Calculated properties

Ca5Au4 in P21/c by DFT (r2SCAN) -> plasma frequency 2.86 eV, rms Fermi velocity 3.98 ×10⁵ m/s, resistivity times mean free path 26.1 ×10⁻¹⁶ Ω m², lowest plasma frequency 2.57 eV, highest plasma frequency 3.11 eV, resistivity times mean free path along best axis 23.6 ×10⁻¹⁶ Ω m²
Ni9InSi2 in P4/mmm by DFT (r2SCAN) -> permittivity at 633 nm (ε1) -14, permittivity at 633 nm (ε2) 25
Mg3Au2Zn in Cmmm by DFT (r2SCAN) (remark: metallic, and in good metals electrons carry most of the heat) -> bulk over shear modulus 2.51, longitudinal sound speed 3.78 km/s, transverse sound speed 1.93 km/s, mean sound speed 2.16 km/s, Debye temperature 248 K, minimum lattice thermal conductivity 0.63 W/(m K)
ordered CaI0.5Cl1.5 in #12 by hybrid DFT (HSE06) -> calculated least direct gap 5.31 eV, calculated band gap with spin-orbit coupling 5.13 eV, calculated least direct gap with spin-orbit coupling 5.16 eV
Y3Ni2Al7 in R-3m by DFT (r2SCAN) -> calculated band gap 0.00 eV
Tl2PaPuSe4 in P2/m by r2SCAN+rVV10 -> mean Bader charge (Tl) 0.55 e, mean Bader charge (Pa) 1.97 e, mean Bader charge (Pu) 1.58 e, mean Bader charge (Se) -1.16 e
Co(BF4)2 in C2/c by r2SCAN+U+rVV10 -> bulk modulus 14 GPa
MgZr3Co4 in #166 by DFT (r2SCAN) -> field gradient Vzz (Mg) 0.27 ×10²¹ V/m², field gradient's asymmetry (Mg) 0.00, quadrupole coupling size (Mg) 1.29 MHz, highest NQR line (Mg) 0.388 MHz
Cs3AlS3 in P21/c by r2SCAN+rVV10 -> electrons per atom (filled shells, Cs 5p) 5.9, band centre from the valence band top (filled shells, Cs 5p) -8.01 eV, electrons per atom (filled shells, Al 3p) 1.7, electrons per atom (filled shells, S 3p) 5.1, band centre from the valence band top (filled shells, S 3p) -1.17 eV
In10SnS14 in #6 by r2SCAN shifted to the HSE06 gap -> refractive index at 589 nm (along b) 3.04, refractive index at 589 nm (at 46° from a) 3.14, refractive index at 589 nm (at 35° from c) 3.18
MnPuO4(OH)2 in Cm by hybrid DFT (HSE06) -> calculated least direct gap 1.91 eV
Y2RhIr3Ga4 in #115 by DFT (r2SCAN) -> interband ε2 (0.5 eV) 52, interband ε2 (0.75 eV) 38, interband ε2 (1 eV) 35, interband ε2 (1.25 eV) 22, interband ε2 (1.5 eV) 27, interband ε2 (2 eV) 20